Calculated properties

Cu on Ir's site at the coherent twin boundary on (111) in Ir in Fm-3m was studied in PBEsol on r2SCAN geometries (remark: not checked against measurements), where its segregation energy at the site closest to the fault plane (negative = bound) equals -0.186 eV.

Within transition-state theory with Eckart tunneling on r2SCAN-D4//ωB97X-D3(BJ), the gas-phase abstraction Mo(PhEt)2 + H → Mo(cyclo[C(CH2CH2)CHCHCHCHCH])(PhEt) + H2 (PhEt: ethylbenzene) (remark: not checked against measurements) is found to have a decadic logarithm of the reaction rate constant in cm³ per molecule per second at 100 °C in the high-pressure limit of -12.6, a decadic logarithm of the reaction rate constant in cm³ per molecule per second at 200 °C in the high-pressure limit of -12.2, a decadic logarithm of the reaction rate constant in cm³ per molecule per second at 300 °C in the high-pressure limit of -11.9 and a decadic logarithm of the reaction rate constant in cm³ per molecule per second at 400 °C in the high-pressure limit of -11.6.